Computed values

B3 Ir1(11-20) slab (P-6m2, #187), 7.3 Å thick; LDA; electron work function: 5.7 eV
Ac1 K1 Se1 Te1(11-20) slab (R3m, #160), 9.3 Å thick; r2SCAN; electron affinity: 2.1 eV
Ge3 Si1 Sn3 (Cm, #8), neutral Sn-site vacancy (site 5 of 6), 42 atoms/cell; HSE06; average DOS within approximately ±0.4 eV of the Fermi level: 0.152 states/eV per atom
Cu2 Mo1 Se4 (I-42m, #121), freestanding sheet, 2-layer stack; HSE06; electron affinity: 4.2 eV
S1 Te7 W4 (P3m1, #156), neutral Te-site vacancy (site 7 of 7), 36 atoms/cell; HSEsol; calculated maximum gap around the Fermi energy: 0.216 eV; calculated HOMO-LUMO gap: 0.216 eV
Hf2 S10 V1 Zr2 (C2/m, #12), Ti dopant on a Zr site, site fraction 1/4; vdW-DF-cx; total spin magnetic moment of the cell: 2 μB; maximum site-projected spin moment: 1.063 μB
Ag1 Au2 (Fddd, #70), In dopant on an Ag site, site fraction 1/8; r2SCAN; average DOS within approximately ±0.4 eV of the Fermi level: 0.265 states/eV per atom
Mo1 Se3 Te1 W1 (P-3m1, #164); HSE06; calculated maximum gap around the Fermi energy: 1.191 eV; calculated HOMO-LUMO gap: 1.191 eV
Ti2NbRu6Al3 (P-3m1), Mn substituting for Nb, 1 in 4; PBEsol; average DOS within approximately ±0.4 eV of the Fermi level: 0.723 states/eV per atom; spin polarization ratio near the Fermi energy: 0.09 %; maximum site-projected spin moment: 2.527 μB
P2 Ru4 Y1 (P4_2/mnm, #136); r2SCAN; lattice parameter a: 7.441 Å; length of lattice vector c: 3.761 Å
Mg1 Pd7 Te2 (Fmmm, #69), I dopant on a Te site, site fraction 1/6; optB88-vdW; average DOS within approximately ±0.4 eV of the Fermi level: 0.498 states/eV per atom
Ca3 O14 Sr3 V4 (Cmmm, #65); PBEsol; atomic volume: 12 Å3/atom
CoPd, (0001) film, about 8 Å thick ({111} on the underlying cubic axes); PBEsol; lattice parameter a: 2.637 Å; average nearest-neighbor distance ⟨dNN⟩: 2.498 Å; thickness t measured between outermost atomic centres: 6.067 Å
Sc2 Se3(010) slab (P2_1/m, #11), 7.6 Å thick; HSE06; ionisation energy: 6.5 eV
Cd1 Hg2 Ti1 (P4/mmm, #123), neutral Hg-site vacancy, 32-atom host supercell, chemical potentials taken from the elemental phases; r2SCAN; formation energy E_f: 0.9 eV
alpha-MoB2 (P6/mmm), (11-20) surface, 6.0 Å film; optB86b-vdW (remark: doubtful: it includes the strain energy of another functional's geometry); surface energy σ: 2.5 J m⁻²
Sr4PbSe5 (I4/m); SevenNet-l3i5 (machine-learned potential); GH: 20.85 GPa; VRH Young's modulus: 53.43 GPa; C11: 79.77 GPa; C12: 24.82 GPa; C13: 17.71 GPa; C33: 86.73 GPa
Br2 Cl4 Cs2 Hf1(100) slab (C2/m, #12), 12.7 Å thick; HSE06; surface energy σ: 0.1 J m⁻²
Bi4 O12 Si3 (I-43d, #220), Hg dopant on a Bi site, site fraction 1/8; TASK; total spin magnetic moment of the cell: 1 μB; maximum site-projected spin moment: 0.059 μB
Hf5RhSb2 (I4/mcm), (101) surface, 12.2 Å film; r2SCAN+D3(BJ) (remark: doubtful: it includes the strain energy of another functional's geometry); surface energy σ: 1.9 J m⁻²
Ni2Fe2Co3 (Cm); LDA; magnetic moment: 1.4 μ_B/atom
As3 Hf1 La1 Zn1 (P2_1/m, #11), neutral As-site vacancy (next to 2 Hf, 3 La and 1 Zn), 24 atoms/cell; optB88-vdW; average DOS within approximately ±0.4 eV of the Fermi level: 0.187 states/eV per atom
SrNi2Al9 (P6/mmm), Cu substituting for Ni, 1 in 12; r2SCAN; lattice parameter a: 7.879 Å; length of lattice vector c: 3.918 Å; average bond length at the dopant site (9 nearest neighbors): 2.498 Å; change in average atomic volume: 0.303 %
C1 Cr1 Hf1 N1 (Cm, #8), neutral N-site vacancy, 32 atoms/cell; HSEsol (remark: doubtful: the moment doesn't fit the electron count, so bands are partly filled on this k-mesh); calculated HOMO-LUMO gap: 0.000 eV; total spin magnetic moment of the cell: 5.5 μB; maximum site-projected spin moment: 2.738 μB